DFT results

Q: What does r2SCAN ΔSCF on r2SCAN+rVV10 geometries give for a Ti atom (in Br2Ti; bonded to 2 Br, and to 2 O of the surface) of the adsorbed product of the step O-H* + O-TiBr3* → (O)2TiBr2* + HBr (earlier: TiBr4 binds at O-H and loses Br as HBr) on hydroxylated anatase TiO2(001), with 4.7 terminal OH per nm² (coverage 0.78 per nm²) (remark: not checked against measurements; the real surface's full reconstruction is left out; the product may have lower forms; less sure for a transition metal in a compound)?
A: The titanium 2p3/2 core-electron binding energy shift (ΔCEBE) from Ti bonded to 4 Br in gaseous TiBr4 is -1.26 eV, the Ti 2p3/2 binding-energy shift excluding final-state relaxation, relative to Ti coordinated to 4 Br in gaseous TiBr4 is -0.46 eV and the final-state term of ΔBE(Ti 2p3/2) vs. gas-phase TiBr4 (reference Ti bonded to 4 Br) is -0.80 eV.

Task: estimate the HSE06 ΔSCF on r2SCAN+rVV10 geometries result for a Ti atom (in Cl3Ti; bonded to 3 Cl, and to As of the surface) of the adsorbed product of the step TiCl4 → TiCl3* + Cl* on pristine InAs (110) facet (surface concentration Γ = 0.64 nm⁻²) (remark: not checked against measurements; the product may have lower forms; less sure, as electrons probably drifted into a level that the hole pulls down; less sure for a transition metal in a compound).
Answer: titanium 2p3/2 core-electron binding energy shift (ΔCEBE) from Ti bonded to 4 Cl in gaseous TiCl4 -3.81 eV